{"formula": "Ga3PAsSb", "sg": "P3m1", "case": "+2% uniaxial strain along [0001], other dimensions held", "xc": "PBEsol", "strain energy [meV/atom]": 3.643, "applied uniaxial stress (σ > 0 for tension) [GPa]": 2.596}
{"formula": "H4PdO2I2", "sg": "Pmna", "case": "at 2.5 GPa", "xc": "LDA+U", "remark": "doubtful: the gap is so narrow that the bands may be crossed or inverted", "theoretical minimum direct band gap [eV]": 0.406}
{"formula": "SmAgO3", "sg": "#221", "xc": "PET-OMat-S (machine-learned potential)", "remark": "without LO-TO splitting", "highest optical phonon frequency at Γ [cm^-1]": 716}
{"formula": "Ga5BP4Sb2", "sg": "#25", "xc": "PET-OMat-S (machine-learned potential)", "remark": "without LO-TO splitting", "highest optical phonon frequency at Γ [cm^-1]": 607}